gaseous PtBr4 by PBE0-D3(BJ) (remark: a ground state's spin is unsure) → Pt-Br bond distance, center to ligand 2.366 angstrom, q_IAO of the central Pt 0.77 e, atoms-in-molecules (AIM) charge of the central Pt atom 0.63 e
gaseous PtBr(CO), name: bromo(carbonyl)platinum by ωB97X-D3(BJ) → interatomic distance d(Pt-Br) 2.380 angstrom, interatomic distance d(Pt-C) 1.879 angstrom, Br–Pt–C valence angle 180 deg